DFT (r2SCAN) gives ScZr2Zn intermetallic in P4mm a width of hyperbolic range of 0.00 eV and a mean interband ε2 from 800 to 2500 nm of 40. DFT (r2SCAN) predicts that PrAuSn intermetallic in P6_3mc has a formation energy of -0.92 eV/atom. r²SCAN+U gives the lanthanum nickel aluminum oxide La3NiAl2O9 in P-3m1 a quadrupole coupling size (Al) of 0.547 MHz and a highest NQR line (Al) of 0.164 MHz. DFT (r2SCAN) gives LaMgGeSi in I41/amd an electrons per atom (filled shells, La 5d) of 2.4, a band centre from the Fermi level (filled shells, La 5d) of -2.39 eV, an electrons per atom (filled shells, La 4f) of 0.2, a band centre from the Fermi level (filled shells, La 4f) of -1.57 eV, an electrons per atom (filled shells, Ge 4s) of 1.5 and a band centre from the Fermi level (filled shells, Ge 4s) of -8.72 eV. DFT (r2SCAN) gives LaMnGe3 in P63/mmc a mean interband ε2 from 800 to 2500 nm of 37. DFT (r2SCAN) gives the iron germanide Fe2Ge3 in R-3c a states at the Fermi level per eV per atom of its element (Fe 3d) of 1.44, a states at the Fermi level per eV per atom of its element (Ge 4s) of 0.017 and a states at the Fermi level per eV per atom of its element (Ge 4p) of 0.15. DFT (r2SCAN) predicts that Sr2NiIrZn6 intermetallic in R-3m has a unscreened plasma energy of free electrons of 2.87 eV, a least unscreened plasma energy over polarisations of 2.73 eV, a lowest plasmon of 12.29 eV, a sunlight absorbed by an opaque piece of 50 %, a daylight through a 10 nm film of 36 % and a width of hyperbolic range of 0.00 eV. DFT (r2SCAN) predicts that YAgOS in Pcca has a bulk modulus of 82 GPa.